DFT results

Task: estimate the r²SCAN+rVV10 result for BiSbO3(SeO4) (space group P-3).
Answer: volume 15.1 Å³ per atom

Task: estimate the r²SCAN+rVV10 result for the magnesium tantalum nitride MgTaN2 (space group I41/amd).
Answer: bulk modulus 268 GPa

Task: estimate the r²SCAN+rVV10 result for a (101) slab of Nb2BC (space group Cmcm).
Answer: work function 4.03 eV

Q: What does an optimally tuned hybrid with spin-orbit coupling give for MgZnSi2P4 (space group I-4)?
A: The calculated band gap is 2.16 eV.

Q: What does r²SCAN give for the tantalum nickel telluride Ta3Ni7Te2 (space group P-4m2)?
A: The bulk modulus is 50 GPa.

Task: estimate the r²SCAN result for CaSn2F9 (space group P1).
Answer: density 3.67 g/cm³ and cohesive energy 4.45 eV/atom

Task: estimate the GGA-PBEsol result for TaRu3C (space group Pm-3m) (compare: mixture).
Answer: volume in PBEsol 12.87 Å³ per atom and formation energy in PBEsol -0.098 eV per atom

Task: estimate the r²SCAN+rVV10 result for La2YMgO5Cl (space group Pcca).
Answer: density 5.59 g/cm³, energy above competing phases 71 meV/atom and cohesive energy 6.54 eV/atom

Task: estimate the r²SCAN result for BaNbCN (space group P4/nmm).
Answer: volume 17.5 Å³ per atom

Task: estimate the r²SCAN result for the magnesium iridium silicide Mg4Ir7Si6 (space group Im-3m).
Answer: shear modulus 91 GPa and Young's modulus 236 GPa

Q: What does HSE give for BeAl3SiAs5 (space group P2)?
A: The net moment is 0.00 μB per atom.

Q: What does r²SCAN give for the titanium nickel ruthenium boride Ti9Ni2Ru18B8 (space group P4/mbm)?
A: The density is 8.96 g/cm³, the energy above competing phases is 37 meV/atom, the cohesive energy is 6.37 eV/atom and the states at Fermi level is 0.43 per eV per atom.

Task: estimate the r²SCAN+rVV10 result for a (120) slab of copper hafnium iodide Cu2HfI6 (space group Pc).
Answer: surface energy 0.24 J/m²

Q: What does r²SCAN give for Ba2CBi (space group Cc)?
A: The shear modulus is 12 GPa and the Young's modulus is 32 GPa.

Q: What does r²SCANh give for Mg16Hf15RuN32 (space group P-4m2)?
A: The calculated band gap is 1.25 eV.

Q: What does r²SCAN give for Ca6ZnMnZr8O24 (space group R3)?
A: The bulk modulus is 143 GPa.